DFT results

rev-vdW-DF2 run on elementary step SiCl3OC(CH3)(CHC(CH3)(O))* → acac* + SiCl3* over the Ni/Si-terminated NiSi(111) slab, acac: acetylacetonate (remark: not checked against measurements; a lower, chelated state may have been missed) finished: reaction energy at infinite separation of the adsorbed species = -0.86 eV
DD-r2SCAN run on beta-Si3N4, C at an interstitial site, total magnetic moment 1 μB for q = -1 and 0 μB for q = -2, metastable configuration at q = -1 (remark: from an extrapolated curve; such barriers missed their lab check, and real ones can be far lower) finished: classical barrier for hole capture at charge state -2 (configuration-coordinate diagram) = 1.45 eV
transition-state theory on r2SCAN+rVV10 run on pristine TiN(100), bis(ethylbenzene)molybdenum adsorbed on a full inhibitor layer of ethanol (bound by EtOH → C2H5O* + ½ H2; 6.7 per nm²), less one molecule per cell,, 1.78 nm² surface unit cell, gas-phase pressure of 10 Pa (remark: not checked against measurements; with estimated vibrations) finished: log10 θ_mol,eq (fractional, non-reactive) at 250 °C = -6.8
HSE06 on r2SCAN geometries run on a-InGaZnO4 cooled at a rate of 270 × 10¹² K/s, Ga atom (bonded to 4 O; 3.09 Å from the defect) at interstitial H (charge -1; as H on metal; nearest metals Ga at 1.6 Å, Zn at 2.3 Å, Zn at 2.5 Å, In at 3.1 Å and Ga at 3.1 Å) (remark: such values missed their lab check; a learned potential made the glass; usually not the lowest form at this charge) finished: C_Q (e²qQ/h) of ⁷¹Ga = 21.7 MHz
HSE06//r2SCAN+rVV10 run on aminated monoclinic HfO2(001), with 3.8 bridging NH2 and 3.8 bridging OH per nm², after replacing 3.8 NH2 per nm² by Br, simulation cell with a 1.05 nm² cross-section parallel to the surface (remark: the starting surface has a lower form) finished: highest occupied energy level of the slab with respect to vacuum = -7.92 eV, LUMO level of the slab relative to vacuum = -3.05 eV
r2SCAN run on Al3Sc in Pm-3m, free-standing 0.71 nm thick (111) film, 3 atomic layers, with 3.5 N atoms/nm² adsorbed in an ordered layer on the top face, 300 K, current along [10-1] (remark: not checked against measurements; for the clean film: very sensitive to the Fermi level) finished: ballistic conductance normalized to the clean-film value in the same crystallographic direction = 1.29
ωB97M-V//ωB97X-D3(BJ) run on gaseous ReBr3, name: rhenium tribromide finished: Re 5d character of the orbital vacated on vertical ionization = 49 %, Br 4p character of the orbital vacated on vertical ionization = 46 %, root-mean-square orbital radius r_rms of the electron removed by vertical ionization = 2.0 angstrom
r2SCAN+rVV10 run on clean Al(111) surface after uptake of 7.3 Cl atoms/nm², simulation cell with a 0.83 nm² cross-section parallel to the surface (remark: a rebuilt layer, which a real surface needn't reach; from a provisional projection) finished: mean ICOHP of the intact Al–Al back bonds before modification, for surface Al bonded to 1 Cl of the added atoms = -1.94 eV, mean ICOHP of remaining aluminum–aluminum back bonds after the modification at surface Al attached to 1 added Cl = -1.96 eV